Ta(NH)F₃* → TaF₃* + NH* on the N-terminated ε-TaN(101̄1) surface by rev-vdW-DF2 (remark: this method missed its lab check; the saddle has no imaginary mode on a rigid slab) → activation energy from the adsorbed reactant 0.68 eV
gaseous ZrH, name: zirconium monohydride by PBE0-D3(BJ)//ωB97X-D3(BJ) (remark: the doublet is spin-contaminated, so the true gap may differ much; a ground state's spin is unsure) → ΔE_elec (doublet − quartet) 0.23 eV
HfO₂ in Pca2₁, no. 29, interstitial F atom, in the most stable geometry along its diffusion pathway by r²SCAN (remark: not checked against measurements) → lowest principal elastic dipole moment at charge -1 and E_F = E_v (positive sign: defect expands the lattice) 2.5 eV, intermediate principal double-force moment of the defect (elastic dipole, positive = expansive), charge -1, Fermi level at the top of the valence band 7.1 eV, maximum eigenvalue of the elastic dipole tensor P_ij for q = -1 and E_F = E_VBM (positive = expansive) 16.8 eV
6-coordinate surface site on α-AlF₃(011̄2), ligand transfer F* + BCl3 → Cl* + BFCl2, which hands Cl to a top Al atom (originally bonded to 6 F; already with 2 Cl in place of as many F), cell area 1.92 nm² by HSE06-D3(BJ)//r2SCAN+rVV10 (remark: r2SCAN+rVV10 missed its lab check on barriers; a higher saddle may lie on the way; the barrier may be largely the molecule's release from another site; the product has a lower form) → E_a,overall (largest rise from any state to a later one, incl. desorption) 3.04 eV